First-principles data

According to ensemble Monte Carlo (on r²SCAN's valleys corrected by HSE06), MgZn2N2 (I-4m2) has an electron ⟨v⟩ over the first 50 nm travelled at F = 300 kV/cm of 3.20 10⁷ cm/s and a v_drift (electrons, F = 300 kV/cm) of 1.67 10⁷ cm/s.